{"compound": "NbOBr2", "space_group": "C2", "system": "sheet, 1 layer", "method": "HISS", "electron affinity [eV]": 4.41}
{"compound": "orthorhombic As5 Ga5 In2 P2", "space_group": "Imm2", "system": "neutral point defect V_As (site 5 of 5), 28-atom supercell, elemental reference states", "method": "r2SCAN+D3(BJ)", "formation energy [eV]": 3.25}
{"compound": "AlB2P2As", "space_group": "C2", "system": "(100) surface, 10.3 Å film", "method": "r2SCAN+SOC", "ionization potential [eV]": 5.01}
{"compound": "hexagonal Hf1 Mo2 N3", "space_group": "P6₃22", "method": "HSE06", "calculated band gap [eV]": 0.00}
{"compound": "orthorhombic Ta1 Ti1 W4(100) surface", "space_group": "Cmmm", "system": "6.7-Å-thick slab", "method": "HSE06", "work function [eV]": 4.89}
{"compound": "orthorhombic Cs2 Pd1 S2", "space_group": "Cmc2₁", "method": "PET-OMAD-S (machine-learned potential)", "lowest optical phonon at the zone centre (negative if imaginary) [cm⁻¹]": 13.75}
{"compound": "monoclinic Mo4 Ta2 Ti1 W2(001) surface", "space_group": "C2/m", "system": "13.4-Å-thick slab", "method": "r2SCAN+SOC", "work function [eV]": 4.68}
{"compound": "InSnBr3", "space_group": "R3c", "system": "Pb substituting for In, 1 in 6", "method": "HSE06", "calculated widest gap near the Fermi level [eV]": 1.778, "calculated gap between filled and empty levels [eV]": 0.000}